Computed values

rutile GeO<sub>2</sub> (P42/mnm) doped with Si on 6.25% of the Ge sites (2.2×10²¹ cm⁻³) (periodic array of neutral dopants, at the undoped r2SCAN lattice, no spin-orbit coupling) was studied in HSE06 on r2SCAN geometries (remark: not checked against measurements), where its number of free carriers per dopant atom in the host bands equals 0.00, its calculated forbidden energy gap of the dopant-free host equals 3.719 eV and its calculated energy gap between the highest occupied and lowest unoccupied bands of the doped cell on the k-point mesh equals 3.719 eV.
Within G0W0@ωB97X-D3(BJ)//ωB97X-D3(BJ), gaseous GaH(PH3) (name: hydrido(phosphine)gallium) (remark: not checked against measurements) is found to have a binding energy of occupied level 2, counted from the highest, with levels of like energy grouped of 10.2 eV, a binding energy of occupied level 3, counted from the highest, with levels of like energy grouped of 13.6 eV, a binding energy of occupied level 4, counted from the highest, with levels of like energy grouped of 14.4 eV, a binding energy of occupied level 5, counted from the highest, with levels of like energy grouped of 21.5 eV and a binding energy of occupied level 6, counted from the highest, with levels of like energy grouped of 25.4 eV.
SiHCl<sub>2</sub> on CoSi(100) with mixed Co/Si termination and an iPr-amd precoverage of 1.3 per nm² (1.56 nm² cell, iPr-amd: N,N'-diisopropylacetamidinate) was studied in rev-vdW-DF2 (remark: this method missed its lab check on clean surfaces), where its formation energy taking HCl(g), SiH<sub>4</sub>(g) and H<sub>2</sub>(g) as reference states equals -3.36 eV.
An O atom (bonded to 1 In and 2 Ga; 3.54 Å from the defect) at interstitial H (charge -1; as a hydroxyl; nearest metals Ga at 2.3 Å, Zn at 2.6 Å, In at 2.7 Å, Ga at 2.7 Å and Ga at 3.0 Å) in amorphous In-Ga-Zn-O (In:Ga:Zn = 3:2:1) was studied in r²SCAN (remark: such values missed their lab check; a learned potential made the glass; it may ionize in a larger cell; metals trap two of the electrons, and in HSE06 such forms are almost never as stable as charge +1), where its ¹⁷O NMR quadrupolar coupling parameter C_Q equals 5.36 MHz and its EFG asymmetry parameter η equals 0.79.
The reaction Hf* + 4 F* + Zn(C2H5)2(g) → Hf vacancy + HfF3(C2H5)(g) + ZnF(C2H5)(g) at a top Hf atom (originally bonded to 6 F; already out on the surface, 6.3 Å from its lattice site) on HfO<sub>2</sub>(-111) (monoclinic, fluorinated surface, 18.3 F/nm²) (in a rebuilt form of the surface, 1.31 nm² cell) was studied in r2SCAN+rVV10 (remark: this method missed its lab check on which materials etch; the surface has many rebuilt forms, and lower ones may exist; the surface is metastable, as it has a lower form), where its energy change of the overall reaction per etched atom equals 3.62 eV.
BAs (F-43m) (under a constant hydrostatic pressure of 4 GPa, in shear on (111) along [11-2], other stresses relaxed, stress and strain counted from the hydrostatic state) was studied in r²SCAN, where its true (Cauchy) shear stress when sheared by 42% equals 21.5 GPa, its true (Cauchy) shear stress when sheared by 45.5% equals 21.5 GPa, its true (Cauchy) shear stress when sheared by 49% equals 21.6 GPa, its true (Cauchy) shear stress when sheared by 52.5% equals 21.4 GPa and its true (Cauchy) shear stress when sheared by 56% equals 21.1 GPa.
Within r2SCAN on HSE06 geometries, substitutional Ca on the Hf site neighboring substitutional Nb on the Hf site in m-HfO<sub>2</sub> (charge 0, spin 1/2, about C1 symmetry, nucleus: Hf with 7 O at 2.04 to 2.22 Å, 2.21 Å from the atom with the most spin) (remark: this charge is never the stable one; the isotropic part lacks core polarization) is found to have a Hf-177 isotropic HFCC of -15.1 MHz and a ¹⁷⁷Hf dipolar HFC A<sub>dip</sub> (A∥ = A<sub>iso</sub> + 2A_dip) of -0.63 MHz.
Pca2₁ Hf<sub>0.5</sub>Zr<sub>0.5</sub>O<sub>2</sub> with 12.5% Ti on the cation sites ((111) film at +2% biaxial strain, one quasi-random Hf14Zr14Ti4O64 cell, uniform polarization reversal through the tetragonal structure) was studied in r²SCAN (remark: the same calculation in r2SCAN+rVV10 missed its lab check; real films switch at far lower fields), where its homogeneous-switching coercive field from the path's steepest slope, forward equals 7.4 MV/cm and its backward intrinsic coercive field (maximum-slope estimate from the switching path) equals 6.2 MV/cm.